B3LYP-D4/C-PCM with 12 explicit outer waters run on aqueous [CrO2Cl2(OH)]⁻ ion, trigonal bipyramidal, singlet (remark: a species often fell apart among outer waters) finished: Cr–Cl bond length (avg.) = 2.391 angstrom, mean bond length ⟨Cr–O_oxo⟩ = 1.571 angstrom, average Cr–OH bond length = 1.771 angstrom, number of H-bonds donated by the solute to the outer waters = 1, number of solute–outer water hydrogen bonds with the solute as acceptor = 4
B3LYP-D4/C-PCM with 12 explicit outer waters run on [CrCl3(H2O)3] dissolved in water, octahedral, quartet finished: Cr–Cl bond length (avg.) = 2.362 angstrom, Cr–water bond distance (avg.) = 2.037 angstrom, number of H-bonds donated by the solute to the outer waters = 6, number of solute–outer water hydrogen bonds with the solute as acceptor = 7
B3LYP-D4/C-PCM with 12 explicit outer waters run on [CrCl2(OH)3(H2O)]²⁻(aq), octahedral, quartet finished: Cr–Cl bond length (avg.) = 2.479 angstrom, average Cr–OH bond length = 1.948 angstrom, Cr–water bond distance (avg.) = 2.100 angstrom, number of H-bonds donated by the solute to the outer waters = 4, number of solute–outer water hydrogen bonds with the solute as acceptor = 10